When the (10$\bar{1}$0) Al$_{6}$Cu$_{2}$Ru surface in P$\bar{3}$m1, trigonal (slab thickness = 3.5 Å) is calculated with PBE (remark: doubtful), the DOS within ~0.2 eV of E$_{F}$ is 0.453 states/eV per atom.
We ran r2SCAN on β-PbLi in Pm$\bar{3}$m, cubic and found that its DOS within ~0.2 eV of E$_{F}$ is 0.320 states/eV per atom and its Fermi velocity averaged over the Fermi surface is 15.00 10⁵ m/s.
When MoTiN$_{2}$ in P$\bar{6}$m2, hexagonal is calculated with PBE, the DOS within ~0.2 eV of E$_{F}$ is 0.335 states/eV per atom and the Fermi velocity averaged over the Fermi surface is 2.104 10⁵ m/s.
When Janus PtSSe in P3m1 is calculated with PBEsol (remark: doubtful), the DOS within ~0.2 eV of E$_{F}$ is 0.173 states/eV per atom.
We ran optB88-vdW on the (001) MoGeSi surface in Cmcm, orthorhombic (slab thickness = 11.6 Å) and found that its DOS within ~0.2 eV of E$_{F}$ is 0.566 states/eV per atom.
When the (11$\bar{2}$0) PdFe surface in R$\bar{3}$m, rhombohedral (slab thickness = 8.1 Å) is calculated with LDA, the DOS within ~0.2 eV of E$_{F}$ is 0.912 states/eV per atom, the degree of spin polarisation around E$_{F}$ is -69.73 % and the maximum local spin moment is 3.168 μ_B.
When the (110) NiCoFe$_{2}$ surface in P4/mmm, tetragonal (slab thickness = 3.6 Å) is calculated with PBE, the DOS within ~0.2 eV of E$_{F}$ is 1.321 states/eV per atom, the degree of spin polarisation around E$_{F}$ is -74.23 % and the maximum local spin moment is 2.886 μ_B.
We ran r2SCAN on the (100) surface of NiAl in C2/m (5.3 Å film) and found that its DOS within ~0.2 eV of E$_{F}$ is 0.667 states/eV per atom.